DFT results

Formula	Symmetry	Functional	Shear elastic modulus [GPa]	Tensile modulus [GPa]
Sc3Ti3C4	C2/m	DFT-r2SCAN	72	181
BaYAgSe<sub>3</sub>	Cmcm, no. 63	DFT-r2SCAN	24	63
WNiPt	Pnma, no. 62	DFT-r2SCAN	123	323
LuOF	P4/nmm, no. 129	DFT-r2SCAN	51	137